tetragonal Cu$_{3}$Cd$_{2}$In$_{3}$Si$_{4}$S$_{16}$ (space group #81) was studied in the study of doping limits (r²SCAN, against HSE06's band edges), where its p-type doping limit above the valence-band top equals 0.75 eV, its n-type doping limit below the conduction-band bottom equals 1.01 eV and its lower doping limit equals 0.75 eV.
Within HSE06+D3, NaCl-type AgI is found to have a net moment of 0.0 μB per atom.
Within r2SCAN, rhombohedral RbVO$_{2}$ (space group #166) is found to have an energy of formation of -2.1 eV per atom.
rhombohedral ZnBeSiO$_{4}$ (space group #146) was studied in HSE06, where its net moment equals 0.0 μB per atom.
Within r2SCAN, orthorhombic As$_{2}$O$_{5}$ (space group #62) is found to have a net moment of 0.0 μB per atom.
The (110) surface of AlTiSbO6 (space group P42nm) was studied in r2SCAN, where its ionization potential equals 7.8 eV.
Within r2SCAN, a native O interstitial in tetragonal Ba$_{2}$YCu$_{3}$O$_{6}$ (space group #123) is found to have a binding energy of one added O atom of 2.80 eV, a volume that one added O atom takes up of -7.2 Å³, a change of the cell's net moment with one O atom added of 0.00 μB and a size of the change of volume on adding one O atom of 7.2 Å³.
monoclinic MnSn$_{2}$S$_{2}$Cl$_{2}$ (space group #12) was studied in r²SCAN+rVV10, where its net moment equals 0.0 μB per atom.
Within r2SCAN, Mo3OTe3 (space group R-3) is found to have a largest atomic moment of 0.14 μB, a magnetisation of 0.07 T, a size of the spin polarisation at Fermi level of 19 % and a lead of parallel spins over the best other order of 4.2 meV per magnetic atom.
cubic NbNi$_{6}$Be (space group #221) was studied in r2SCAN (remark: the magnetic order is undecided), where its net moment equals 0.1 μB per atom.
A neutral N vacancy defect in tetragonal MnU$_{2}$N$_{4}$ (space group #139) (N-rich) was studied in r2SCAN, where its defect formation energy equals 2.0 eV.
BaPbS2 (space group I41/amd) was studied in r²SCAN+rVV10, where its net moment equals 0.0 μB per atom.